According to r2SCAN, Te-doped GaAlAs$_2$ (P-4m2, 1.56% of As sites substituted, 3.4×10²⁰ cm⁻³) (ordered alloy, neutral dopants in a periodic supercell, undoped r2SCAN lattice parameters, without SOC) (remark: not checked against measurements) has a ratio of free-electron concentration to dopant concentration of 1.

According to r2SCAN, Sn migration by the vacancy mechanism in theta-TaN [P-6m2] (path: the lowest for long-range travel, on Ta's site, paired with a vacancy of Ta) (remark: a rival form or path lies close; not checked against measurements) has a lowest principal value of the elastic dipole difference, saddle point minus orientation-averaged ground state (positive = expansive) of -2.6 eV, a second-largest eigenvalue of the migration dipole tensor P$_{sad}$ − ⟨P$_{gs}$⟩, ground state averaged over its orientations, positive sign for dilation of 3.9 eV and a highest principal value of the activation elastic dipole tensor (saddle point minus orientation-averaged ground state, positive for expansion) of 15.9 eV.

According to ωB97M-V//r2SCAN+rVV10, the ligand transfer F* + NbCl5 → Cl* + NbFCl4, which hands Cl to a top La atom (originally bonded to 9 F) on LaF$_3$ surface with (0001) orientation (cell area 1.33 nm²) (remark: not checked against measurements) has a most strongly bound state energy found, relative to the isolated reactants of -2.43 eV and an E(separated products) − E(most strongly bound state found) of 1.93 eV.

At the DD-PBE0 on HSE06 geometries level, a platinum atom occupying an aluminum lattice site (Pt$_{\mathrm{Al}}$) in wurtzite AlN (charge +2, spin 1/2, about Cs symmetry, nucleus: Al with 4 N at 1.86 to 1.95 Å, 3.23 Å from the atom with the most spin, mean of 2 alike) shows an e²qQ/h of ²⁷Al of 7.08 MHz and a spin-up minus spin-down electron count in the atom's Voronoi cell of 0.007 electrons.

At the r2SCAN level, a hydroxyl's H at interstitial H (charge -1; with two electrons trapped on metals) in amorphous In-Ga-O with In:Ga = 1:5 (remark: such values missed their lab check, which had only other elements; a learned potential made the glass; some sites may ionize in a larger cell; some sites aren't minima in HSE06; most sites include a lasting rearrangement of the glass; most sites are probably less stable than at charge +1) shows a ²H C_Q magnitude (mean of the 12 sites on O bonded to 1 In and 1 Ga) of 0.245 MHz and a ²H C_Q magnitude (mean of the 3 sites on O bonded to 1 In and 2 Ga) of 0.282 MHz.

According to HSE06, an iron atom occupying a lead lattice site (Fe$_{\mathrm{Pb}}$) in PbZrO$_3$ [Pbam] (at the 4g position with 4 O nearest neighbors at 2.50 Å on average, using the elemental phases as reservoirs) (remark: a hybrid suits this metal reservoir poorly; not checked against measurements) has an E$_{form}$ (E$_F$ at midgap) of -0.19 eV, an energetically most favorable charge state, Fermi level halfway between VBM and CBM of 0.00 e, an E$_{form}$ at the VBM (q = +3) of -2.68 eV, an E$_{form}$ at the VBM (q = +2) of -2.43 eV, an E$_{form}$ at the VBM (q = +1) of -1.79 eV and an E$_{form}$ at the VBM (q = 0) of -0.19 eV.

At the r2SCAN+rVV10 level, tetragonal (P42/nmc) HfO$_2$:Y with Y at a cation-site fraction of 12.5% and compensating V_O at an O-site fraction of 3.12% (coherent with the (001) plane of the polar phase at -2% biaxial strain, in its own most stable orientation, one SQS supercell (Hf$_{28}$Y$_4$O$_{62}$)) (remark: this method missed its lab check; the tetragonal cell is distorted, and is tetragonal only on average) shows a film energy relative to the polar orthorhombic phase (Pca2_1) film of -13.7 meV per formula unit.

According to PBEsol, a single Mn adatom on Pt(111) under 3% of biaxial tension has a nearest-neighbor Pt distance at the lowest-energy site of 2.46 Å, a Δz from the clean surface's topmost atom, at the most stable binding site of 1.69 Å, a Bader charge at the lowest-energy site of 0.81 e, an adatom spin moment magnitude (Hirshfeld) at the preferred adsorption site of 4.23 μB and an energy in the hcp hollow less that in the fcc hollow of -0.033 eV.

According to ωB97M-V/SMD//B3LYP-D4, the breaking of the silicon-silicon bond in Si(SiH$_3$)F$_2$-SiH$_3$ (a molecular model of silicon) by the HF$_2$⁻ ion in water (+1 explicit H2O, [etchant] = 1 M, associative route) (remark: this method missed its lab check; no saddle was found, so a constrained structure stands in for it; in ωB97M-V/SMD it lies below a neighboring minimum, so is no barrier from that side; with so few waters the separated reactants lie too high, so the etchant seems too reactive) has a ΔG$_{TS1}$ referenced to the separate reactants (Si–F bond making and H transfer, T = 25 °C) of 26.7 kJ/mol.

At the PBEsol ΔSCF on r2SCAN+rVV10 geometries level, a Mo atom (bonded to O and 4 Cl, and to O of the surface) of intact adsorbed MoOCl4 on bare (101) surface of anatase TiO$_2$ (adsorbate coverage of 0.86 per nm²) (remark: not checked against measurements; partly dissociated, with a bond stretched by over 18%; at best metastable, as a reacted form is lower; less sure, as electrons probably drifted into a level that the hole pulls down; less sure for a transition metal in a compound) shows a shift in molybdenum 3d5/2 binding energy from that of molybdenum bonded to O and 4 Cl in MoOCl$_4$ vapour of -1.80 eV.

According to PBEsol on r2SCAN geometries, a silver substitutional on nitrogen in TiTaN2 [I41/amd, #141] (ordered alloy) (remark: not checked against measurements) has a solution energy of Ag relative to bulk Ag and N$_2$ of 8.28 eV.

At the HSE06 level, C on O's site next to Ca on Hf's site in monoclinic HfO2 [P21/c] (in its lowest form at each charge) (remark: the pair may not be bound; not checked against measurements) shows a relaxation volume of the defect with charge -3, electron chemical potential at the VBM of 16.1 Å^3 and a relaxation volume in charge state -3 with the Fermi level at the conduction band minimum of 15.9 Å^3.

At the PBEsol on HSE06 geometries level, a sodium–sodium defect pair (Na$_{\mathrm{Mg}}$–Na$_{\mathrm{Mg}}$) in rock-salt MgO (q = 0, S = 1, near-D2h (mmm) point group) (remark: HSE06, which gave the structure, may spread the hole too far; not a gapped ground state in this method) shows an integrated spin density summed over all Mg sites of -0.03 electrons, an integrated spin density summed over all Na sites of 0.01 electrons and an integrated spin density summed over all O sites of 2.02 electrons.

According to r2SCAN, C bound to the N vacancy in Ta$_4$N$_5$ [I4/m] (energetically most favorable N site, C adjacent to 5 Ta) has a C LVM energy (lowest of 3 modes, fixed host) of 61 meV, an intermediate ħω of the three localized C modes in a rigid host lattice of 92 meV and a ħω_max of the three C modes (fixed host) of 99 meV.

At the r2SCAN on HSE06 geometries level, a gallium–titanium defect pair (Ga$_{\mathrm{Si}}$–Ti$_{\mathrm{Si}}$) in 4H-SiC (4H polytype, charge 0, spin 1/2, on the hexagonal site of Si and the quasi-cubic site of Si, about Cs symmetry, nucleus: C with 4 Si at 1.89 to 1.90 Å, 3.0 Å from the atom with the most spin, mean of 2 alike) (remark: probably depends on the cell's size) shows a spin-up minus spin-down electron count in the atom's Voronoi cell of 0.068 electrons.

According to HISS, an O interstitial near where Al$_2$SiO$_5$ meets the (0001) face of GaN (0.4 Å into the amorphous Al2SiO5 from interface 2, the N face, (000-1), of GaN against Al2SiO5, bonded to 1 H + 1 N at charge 0, bonded to 2 Al at charge -2) (remark: one site in one model; includes a wider rearrangement of the stack; the defect moves or rebonds away from this site; the same calculation in HSE06 missed its lab check) has a disproportionation energy U_eff for 2 D^q → D^(q+1) + D^(q−1), q = -1 of 0.04 eV.

According to HSE06 on r2SCAN geometries, an O atom (bonded to 4 In; 3.60 Å from the defect) at an O vacancy holding one H (charge -1; as H on metal; the missing O was bonded to 3 In; nearest metals In at 2.1 Å, In at 2.2 Å, In at 2.3 Å, Zn at 3.1 Å and Zn at 3.2 Å) in amorphous In-Zn-O with In:Zn = 1:1 (remark: such values missed their lab check; a learned potential made the glass; it may ionize in a larger cell; metals trap two of the electrons, and in HSE06 such forms are almost never as stable as charge +1) has a ¹⁷O C_Q of 2.70 MHz.

At the LAK on r2SCAN geometries level, a Zn atom (bonded to 4 O; 1.97 Å from the defect) at an O vacancy (charge 0; the missing O was bonded to 1 In and 2 Zn; nearest metals Zn at 1.9 Å, Zn at 2.0 Å, Ga at 2.7 Å, In at 2.7 Å and Zn at 3.5 Å) in amorphous oxide with a metal composition of In:Ga:Zn = 1:1:2 (remark: such values missed their lab check; a learned potential made the glass) shows a C_Q(⁶⁷Zn) of 21.2 MHz.

At the HSE06-D3(BJ)//r2SCAN+rVV10 with a ωB97M-V cluster correction level, the etch step (*Ge)(*Si)(*SiF)GeF + HF(g) → (*Ge)(*Si)GeF2 + *SiHF (HF breaking the Ge-Si dimer bond) on (2×1) Si$_{0.5}$Ge$_{0.5}$(100) with one fluorine atom chemisorbed on each atom of the surface dimers (at the Ge initially bonded to F (1.75 Å), Si (2.40 Å), Si (2.47 Å) and Ge (2.44 Å), breaking its 2.47 Å bond, 1.22 nm² cell) (remark: r2SCAN+rVV10 missed its lab check on barriers; one random arrangement of the alloy) shows an energy barrier from the adsorbed reactants to the transition state of 1.79 eV, a ΔE$_{TS}$ vs. isolated reactants of 1.30 eV and a reverse activation energy of 2.12 eV.

At the G0W0@ωB97X-D3(BJ)//ωB97X-D3(BJ) level, gaseous ZnMe(O2CH) (name: (formato)(methyl)zinc) (remark: not checked against measurements) shows a negative of the energy of occupied level 14 relative to vacuum, counted from the highest, degenerate levels grouped of 22.1 eV, a negative of the energy of occupied level 15 relative to vacuum, counted from the highest, degenerate levels grouped of 30.6 eV and a negative of the energy of occupied level 16 relative to vacuum, counted from the highest, degenerate levels grouped of 33.7 eV.

At the r2SCAN level, self-trapped holes (a peroxide at charge +2) in amorphous Ga-Zn oxide (Ga:Zn = 5:1) (on atoms within a few Å of an O site at the VBM, initial O–Ga bond lengths 1.82, 1.86 and 1.92 Å) (remark: a learned potential made the glass; not checked against measurements, and a related check on crystals missed; one site in one model; the holes would rather be in the valence band) shows a (2+/0) charge transition level below the CBM of 2.39 eV and a (2+/0) charge transition level above the VBM of -0.08 eV.

According to r2SCAN+rVV10, hexafluoroacetylacetone (enol) adsorbed on bare Pd(111) (coverage 0.95 per nm², intact) has a d$_{min}$(C_ads-Pd_surf) of 2.12 Å, a d$_{min}$(O_ads-Pd_surf) of 2.15 Å, a largest adsorption-induced change in C-O bond length of 0.093 Å, a largest Δr(C–C) upon adsorption of 0.063 Å and a largest adsorption-induced change in C-F bond length of 0.015 Å.

According to HSE06 on r2SCAN geometries, an In atom (neighbours O at 2.09, 2.15, 2.21, 2.22, 2.24 and 2.63 Å; nearest metal Zn at 3.13 Å; 5.18 Å from the defect) at an O vacancy holding one H (charge 0; as H on metal; the missing O was bonded to 1 In, 1 Ga and 2 Zn; nearest metals Ga at 1.6 Å, In at 2.0 Å, Zn at 2.6 Å, Zn at 2.7 Å and Zn at 2.7 Å) in amorphous In-Ga-Zn oxide (In:Ga:Zn = 5:1:6) (remark: a learned potential made the glass; it may ionize in a larger cell; this form is never the stable one in HSE06) has an integrated s spin density within the atom's PAW sphere of 0.005 electrons, a p contribution to the atom's net spin in its projector augmented-wave (PAW) sphere of 0.002 electrons and a net spin of d character in the atom's projector augmented-wave sphere of 0.001 electrons.

At the r2SCAN+rVV10 on r2SCAN geometries level, Rh_i in amorphous Sc$_2$O$_3$ (in charge state +2, E$_F$ = (E$_{VBM}$ + E$_{CBM}$)/2, averaged over the most favourable site per cell) (remark: not checked against measurements; a learned potential made the glass) shows an insertion energy relative to bulk Rh of 2.18 eV and a dissolution energy with respect to a free Rh atom of -3.61 eV.

According to binary-encounter-Bethe (BEB) theory on G0W0 levels//ωB97X-D3(BJ), gaseous Me2S (name: dimethyl sulfide) (remark: not checked against measurements) has a total electron-impact ionization cross section at 70 eV of 10.5 Å², a total electron-impact ionization cross section at 100 eV of 9.97 Å², a total electron-impact ionization cross section at 200 eV of 7.63 Å², a total electron-impact ionization cross section at 500 eV of 4.35 Å² and a total electron-impact ionization cross section at 1000 eV of 2.60 Å².

At the r2SCAN ΔSCF on r2SCAN+rVV10 geometries level, a surface O atom (bonded to 5 La; 3.3 Å below the adsorbate-free surface's top heavy atom) beside reacted Cl2 (split into 2 × Cl (on La)) on hydroxylated hexagonal La$_2$O$_3$(0001) with a surface OH concentration of 10.0 × 10¹⁴ cm⁻² (adsorbate coverage of 0.83 per nm²) (remark: its lab check passed, but had no case like this; one of several forms of this termination; the surface is metastable, as it has a lower form; the substrate's O line converged slowly; other products may be lower; a little less sure, as it converged slowly) shows an O 1s chemical shift referenced to the substrate's own O 1s line of -0.31 eV and an O 1s core-level shift from the substrate line (final-state part only) of -0.04 eV.

According to G0W0@ωB97X-D3(BJ)//ωB97X-D3(BJ), gaseous LaEt3 (name: triethyllanthanum) (remark: not checked against measurements) has a negative of the energy of occupied level 1 relative to vacuum, counted from the highest, degenerate levels grouped of 7.5 eV, a negative of the energy of occupied level 2 relative to vacuum, counted from the highest, degenerate levels grouped of 7.8 eV, a negative of the energy of occupied level 3 relative to vacuum, counted from the highest, degenerate levels grouped of 12.0 eV, a negative of the energy of occupied level 4 relative to vacuum, counted from the highest, degenerate levels grouped of 12.7 eV, a negative of the energy of occupied level 5 relative to vacuum, counted from the highest, degenerate levels grouped of 14.2 eV and a negative of the energy of occupied level 6 relative to vacuum, counted from the highest, degenerate levels grouped of 15.0 eV.

According to HSE06 on r2SCAN geometries, an O atom (bonded to 1 In and 3 Zn; 3.86 Å from the defect) at an O vacancy (charge 0; the missing O was bonded to 1 In and 2 Zn; nearest metals Zn at 1.2 Å, In at 1.8 Å, Zn at 2.5 Å, Zn at 3.3 Å and Zn at 3.3 Å) in amorphous oxide with a metal composition of In:Ga:Zn = 2:1:3 (remark: such values missed their lab check; a learned potential made the glass) has a ¹⁷O C_Q of -3.07 MHz.

At the r2SCAN level, a gallium dangling bond back-bonded to three N atoms with an F atom added, near the interface of Si$_3$N$_4$ on the polar faces of GaN (depth 0.6 Å in the GaN, Ga-polar (0001) face against Si$_3$N$_4$, interface 1) (remark: one site in one model; a metastable level in HSE06; the glass itself may hold the carrier; a lower structure may be missing; the passivant also bonds to other atoms; the carrier is trapped on other atoms nearby; the same calculation in HSE06 missed its lab check) shows a +1/0 CTL relative to the GaN VBM of 0.33 eV.

At the ωB97M-V//ωB97X-D3(BJ) level, Cl⁻ formation by electron-impact ion-pair dissociation of YCl$_3$(THF) vapour, with YCl$_2$(THF)⁺ as the counter-ion (thf: tetrahydrofuran) (remark: not checked against measurements) shows a 0 K thermochemical limit for the reaction of 7.34 eV.

According to r2SCAN on HSE06 geometries, Ge on Si's site next to Sn on Si's site in alpha-quartz SiO2 [P3221] (charge -1, spin 1/2, about C1 symmetry, nucleus: Ge with 4 O at 1.71 to 1.75 Å, part of the defect, 3.0 Å from the atom with the most spin) (remark: a lower, rearranged state exists; the isotropic part lacks core polarization) has an isotropic component of the germanium-73 hyperfine tensor of -0.44 MHz and a ⁷³Ge dipolar hyperfine constant T (A∥ = a$_{iso}$ + 2T) of 0.31 MHz.

At the transition-state theory with Eckart tunneling on ωB97M-V//ωB97X-D3(BJ) level, the gas-phase protolysis Sc(MeCp)3 + N2H4 → Sc(NH2NH)(MeCp)2 + MeCpH (MeCpH: 1-methylcyclopentadiene) (remark: this method missed its lab check on rates) shows a log10 of the per-collision reaction probability at 100 °C in the high-pressure limit of -9.1, a log10 of the per-collision reaction probability at 200 °C in the high-pressure limit of -8.5, a log10 of the per-collision reaction probability at 300 °C in the high-pressure limit of -8.0 and a log10 of the per-collision reaction probability at 400 °C in the high-pressure limit of -7.6.